AM05 gives Mg3Mn3Se4Te2 (P3m1, trigonal) (on the lattice of Mg3Zn3Se4Te2) a net magnetization of 1.2 Bohr magnetons per atom.
r²SCAN gives C2HfNbTa (Imm2, orthorhombic) (+2% biaxial strain in the (001) plane, other dimensions held) an average nearest-neighbor distance of 2.214 Å, a minimum first-shell distance around Ta of 2.184 Å and a longest Ta bond length in the first coordination shell of 2.229 Å.
AM05 predicts that Al3CN2Zr6 (C2/m, monoclinic) has an atomic volume of 16 Å³/atom.
SevenNet-l3i5 (machine-learned potential) predicts that ordered In0.2Ga0.8N (I-4m2, tetragonal) has a GH of 79.03 GPa, a VRH Young's modulus of 204.1 GPa, a C11 of 298.0 GPa, a C12 of 57.89 GPa, a C13 of 132.9 GPa and a C33 of 224.1 GPa.
PET-OMAD-S (machine-learned potential) predicts that In3Ni2 (P-3m1, trigonal) (+2% biaxial strain in the (11-20) plane, other dimensions held) (remark: without LO-TO splitting) has an ω_max(Γ) of 191 cm⁻¹.
GGA-PBEsol gives In2N4ScY (Pmm2, orthorhombic) a GH of 99.40 GPa, a VRH Young's modulus of 251.8 GPa, a VRH Poisson's ratio of 0.267, a longitudinal wave speed cL in a polycrystal of 6.741 km s⁻¹ and a transverse sound velocity vt of the polycrystalline aggregate of 3.803 km s⁻¹.
r2SCAN-L predicts that MnIrCoGe (F-43m) (at 6 GPa) has a net magnetization of 1.3 Bohr magnetons per atom.
r²SCAN gives AlAs3Ga2InSb (Cm, monoclinic) a unit-cell parameter a of 8.331 Å, a lattice constant b of 8.345 Å, a lattice constant c of 7.198 Å, a calculated density of 5.089 g/cc, an average nearest-neighbor distance of 2.506 Å and an angle β between the conventional lattice vectors a and c of 125.0 deg.